hexagonal NbNiSe$_2$ (P6$_3$/mmc) was studied in PBE, where its bulk modulus K equals 123 GPa.
cubic Ni$_2$MnLa (Fm$\bar{3}$m) was studied in r2SCAN, where its total magnetic moment per atom equals 1.25 μ_B/atom.
rhombohedral Pt$_3$Ru$_3$U$_2$ (R$\bar{3}$m) was studied in r2SCAN, where its theoretical density equals 17.09 g/cm^3, its cohesive energy equals 6.42 eV/atom and its total DOS at the Fermi energy equals 1.088 per eV per atom.
Au2SiS4 (P2/m) was studied in r²SCAN+rVV10, where its total magnetic moment per atom equals 0.00 μ_B/atom.
orthorhombic Fe$_2$O$_3$ (Cmc2$_1$) was studied in PBE+U, where its theoretical density equals 3.22 g/cm^3. Experimentally, Fe2O3 (hematite, R-3c) has a density of 5.2 g/cm³ (298 K).
Within r2SCAN, monoclinic V$_3$O$_6$H (Cm) is found to have a total magnetic moment per atom of 0.40 μ_B/atom.
monoclinic Co$_5$Na$_2$I$_{12}$ (P2/m) was studied in r²SCAN+U, where its computed E$_g$ equals 2.18 eV.
tetragonal PdNiK$_2$F$_6$ (P4/m) was studied in r²SCAN+U, where its theoretical density equals 4.20 g/cm^3 and its energy above the lowest-energy combination of other phases equals 12 meV/atom.
orthorhombic Ga$_2$LiNaTe$_4$ (Amm2) was studied in HSEsol, where its computed minimum direct energy gap equals 0.83 eV, its theoretical density equals 4.77 g/cm^3 and its energy above the lowest-energy combination of other phases equals 69 meV/atom.
Within PBE, HfTaRu2 (Fm-3m) (no spin) is found to have a G of 57 GPa and an E of 157 GPa.
Within diffusion Monte Carlo on cohesion (with LDA's fixed nodes), zinc blende BeS is found to have an E$_{coh}$ (DMC) of 4.41 eV/atom. In the lab, it shows a cohesive energy of 200 kcal/mol (four-coordinate structure).
CdAs2P2 (P21/c) was studied in r2SCAN, where its theoretical density equals 4.76 g/cm^3, its energy above the lowest-energy combination of other phases equals 51 meV/atom and its cohesive energy equals 2.79 eV/atom.
tetragonal Al$_6$HfGd (I4mm) was studied in r2SCAN, where its total magnetic moment per atom equals 0.00 μ_B/atom.
Within r2SCAN, NaCaSbO4 (Pmc21) is found to have a volume of 12.7 Å3/atom.
cubic CuPtSc$_2$ (Fm$\bar{3}$m) was studied in PBE, where its total magnetic moment per atom equals 0.00 μ_B/atom.
tetragonal Mn$_2$LaGeSi (I4mm) was studied in r2SCAN, where its heat of formation equals -0.64 eV/atom.
orthorhombic Pt$_4$Ac$_3$Ge$_4$ (Pmmm) was studied in r2SCAN, where its total magnetic moment per atom equals 0.00 μ_B/atom.
Within PBE, monoclinic B$_3$AsO$_6$ (C2) is found to have a heat of formation of -2.09 eV/atom.
orthorhombic CoScC$_2$ (Amm2) was studied in r2SCAN, where its G equals 103 GPa and its E equals 263 GPa.
Within r2SCAN, cubic TlPF$_6$ (Pa$\bar{3}$) is found to have a heat of formation of -2.71 eV/atom.
monoclinic HgLu$_2$F$_8$ (Cm) was studied in HSE06, where its total magnetic moment per atom equals 0.00 μ_B/atom.
Within r2SCAN, tetragonal MoLiNaO$_4$ (I$\bar{4}$) is found to have a theoretical density of 2.99 g/cm^3, an energy above the lowest-energy combination of other phases of 41 meV/atom and a cohesive energy of 5.05 eV/atom.
La2NiO4 (I4/mmm) was studied in r²SCAN+U+rVV10, where its theoretical density equals 7.11 g/cm^3 and its energy above the lowest-energy combination of other phases equals 6 meV/atom. As measured, La2NiO4 (Fmmm) has a density of 7.02 g/cm³ (powder, 298 K, from literature cell parameters, X-ray density).
Within r²SCAN with spin-orbit coupling, triclinic Sn$_2$Mg$_3$P$_4$Te (P1) is found to have a single-axis share of the spin texture at the conduction band minimum in r²SCAN of 54 %, an overall uniaxial spin fraction at the conduction band minimum in r²SCAN of 54 % and a ΔE$_{valley}$ (VBM, r2SCAN) of 0.000 meV.